{"compound": "α-cristobalite SiO2(101) with 4.9 single silanols per nm²", "system": "band of the Si-O stretch of O bonded to Hf and Si (mixed with the Hf-O stretch of O bonded to Hf and Si; one mode per cell) at the reacting site before the step O-HfBr3* + H2S → O-HfBr2(SH)* + HBr (earlier: HfBr4 binds at O-H and loses Br as HBr), 1.6 nm² cell", "method": "PBEsol", "remark": "not checked against measurements", "infrared intensity I⊥ (per cell, field perpendicular to the surface plane) [km/mol]": 350}